{"compound": "SrRhPb", "space_group": "C2/m", "system": "(001)-oriented surface", "method": "r2SCAN", "surface energy per unit area [J/m²]": 0.55}
{"compound": "Ca2TiO4", "space_group": "Pbam", "system": "(111) surface, atoms: as cut", "method": "G0W0@r2SCAN, with the vacuum from r2SCAN", "ionization energy (G0W0) [eV]": 6.77, "E_vac − E_CBM (G_0W_0) [eV]": 1.91}
{"compound": "trinickel boride (Ni3B)", "space_group": "Pnma", "system": "(010)-oriented surface, nonmagnetic calculation", "method": "LDA", "surface energy per unit area [J/m²]": 3.01}
{"compound": "SrGa2O(BO3)2", "space_group": "Cm", "method": "HSE06", "computed band gap Eg [eV]": 5.76}